First-principles data

Formula & Symmetry & Functional & Atomic volume [Å³ per atom] \\
\hline
LaTiSbO$_6$ & P312 & DFT-HSE06 & 13.5 \\